Calculated properties

1. Nb5Ru3 (space group P4/mmm), (110) surface, 9.0 Å film: HSE work function φ 4.21 eV
2. NbWSi2C4 (space group P3m1), neutral point defect V(Si) (site 1 of 2), 32-site supercell, all Δμ = 0 relative to the elemental phases: r²SCAN defect formation enthalpy ΔHf 6.03 eV
3. Fr3Cu2AgSb2 (space group C2/m): GGA-PBEsol (remark: doubtful) mean electronic dielectric constant ε∞ 8.134, zero-frequency electronic refractive index (directional average) 2.852
4. TiIr2 (space group Cmmm): LDA electronic DOS in a window of about ±0.2 eV centered on the Fermi energy 0.614 states/eV per atom